Within r2SCAN meta-GGA, Rb₂PbZnO₄ (#82) is found to have a NN Zn–O separation of 1.96 Å, a NN Pb–O separation of 2.08 Å and a NN Rb–O separation of 2.84 Å.